Computed values

Within r2SCAN, Ti8Al4CN3 [P-3m1] is found to have a theoretical density of 4.27 g/cm³, a ΔE vs. competing phases of 3 meV atom⁻¹, an atomization energy per atom of 5.77 eV per atom and a DOS at E_F of 0.45 per eV per atom.
A (0001)-oriented surface of CoIr [P-3m1] (slab: large) was studied in r2SCAN, where its r2SCAN E_ad(H2O) equals -0.27 eV.
PdPtZnPb [Cmcm] was studied in r2SCAN, where its rigidity modulus equals 37 GPa and its Young modulus equals 101 GPa.
The (11-21) surface of Ba24HgHf5O36 [P-3] was studied in r2SCAN, where its surface energy per unit area equals 0.75 J/m^2.